Calculated properties

With r2SCAN, we obtain for Au2ScInS4 (space group P2/m, no. 10) (metal: Al) a reduction limit against Al of 0.91 V and a capacity for Al of the first step of reduction of 47 mAh/g.
Calculations on LiMo2Al5 (space group P4/mmm, no. 123) with PBEsol, harmonic yield a lowest optical phonon at Γ (negative if imaginary) by PBEsol of 147 cm⁻¹, a highest phonon at Γ without the LO shift by PBEsol of 514 cm⁻¹, a lowest phonon among the waves that double the cell (negative if imaginary) by PBEsol of 93 cm⁻¹, a most imaginary phonon (negative, or 0 if there is none) by PBEsol of 0 cm⁻¹, a top of the phonon spectrum by PBEsol of 517 cm⁻¹ and a mean phonon frequency by PBEsol of 283 cm⁻¹.
With r2SCAN+rVV10, averaged at 300 K, we obtain for RbAuI3 (space group C2/m, no. 12) a mean hole mass of 0.42 mₑ.
Calculations on Li4ZnP2 (space group R3m, no. 160) with a learned potential, Reuss's bound at 300 K, on a structure that the potential relaxed and DFT didn't yield a Reuss bulk modulus at 300 K by a learned potential of 49.9 GPa.